Crystal & Symmetry & Case & Theory & Remark & Result \\
\hline
amorphous Ga-Zn-O with Ga:Zn = 1:5 & - & O atom (bonded to 1 Ga and 3 Zn; 2.80 Å from the defect) at an O vacancy (charge +2; the missing O was bonded to 4 Zn; nearest metals Zn at 2.3 Å, Zn at 2.7 Å, Zn at 2.8 Å, Zn at 3.4 Å and Zn at 3.7 Å) & r²SCAN & such values missed their lab check; a learned potential made the glass & C_Q(¹⁷O) 2.74 MHz; electric field gradient asymmetry parameter 0.25 \\
the reaction NH* + O* → OH* + N* on Al-terminated θ-CuAl2(001) & - & - & rev-vdW-DF2 & this method missed its lab check & activation energy relative to the separately adsorbed reactants 1.92 eV \\
gaseous PEt3 & - & name: triethylphosphine & binary-encounter-Bethe (BEB) theory on Hartree-Fock orbitals with an ωB97M-V threshold & not checked against measurements & peak value of the total electron ionisation cross-section Q$_{ion}$ 20.2 Å²; electron energy at the ionization cross section maximum 71 eV \\
Ni5P4 & P63mc & - & optB88-vdW//rev-vdW-DF2 & not checked against measurements & harmonic Gibbs free energy of formation at 200 °C from solid Ni and black phosphorus -0.439 eV per atom; harmonic Gibbs free energy of formation at 300 °C from solid Ni and black phosphorus -0.438 eV per atom; harmonic Gibbs free energy of formation at 400 °C from solid Ni and black phosphorus -0.437 eV per atom \\
a-InGaZnO$_{4}$ (low density, 4.75 g/cc) & - & Zn atom (with a share of the trapped electrons; neighbours O at 1.92, 2.09 and 2.09 Å; nearest metal Zn at 2.32 Å; 2.51 Å from the defect) at interstitial H (charge -1; as a hydroxyl; nearest metals Zn at 2.4 Å, Zn at 2.4 Å, Zn at 2.5 Å, Zn at 2.5 Å and Ga at 2.6 Å) & LAK on r2SCAN geometries & such values missed their lab check; a learned potential made the glass; it may ionize in a larger cell; metals trap two of the electrons, and in HSE06 such forms are almost never as stable as charge +1 & ⁶⁷Zn NMR quadrupolar coupling parameter C_Q -22.9 MHz; electric field gradient asymmetry parameter 0.60 \\
the gas-phase reaction CH3CH2SH + cyclo[NHSiH2NHSiH2] → CH3CH2SSiH2NHSiH2NH2 & - & second reactant: a molecular model of a silazane ring of two Si; surface modeled: silicon nitride & PW6B95-D3(BJ)//ωB97X-D3(BJ) & not checked against measurements; a structure keeps a stray imaginary mode & activation enthalpy at 298 K relative to the separated reactants on the singlet surface 84.7 kJ/mol \\
reaction 3 MoCl4(g) + 1/2 Si2Cl6(g) + 15/2 H2(g) → Mo3Si(s) + 15 HCl(g) & - & - & optB88-vdW//rev-vdW-DF2 & this method missed its lab check, putting depositions too far uphill & reaction energy without zero-point or thermal corrections 3.66 eV; reaction free energy ΔG(T = 200 °C, p$_{i}$ = 1 bar for each gas) 1.24 eV; reaction free energy ΔG(T = 300 °C, p$_{i}$ = 1 bar for each gas) 0.72 eV; reaction free energy ΔG(T = 400 °C, p$_{i}$ = 1 bar for each gas) 0.22 eV \\
gaseous Mo(CO)(PF3)⁺ & - & sextet, cation of: carbonyl(trifluorophosphine)molybdenum & r2SCAN-D4//ωB97X-D3(BJ) & the doublet is spin-contaminated, so the true gap may differ much; a ground state's spin is unsure & spin-state splitting E$_{doublet}$ − E$_{sextet}$ (electronic energies) 0.40 eV \\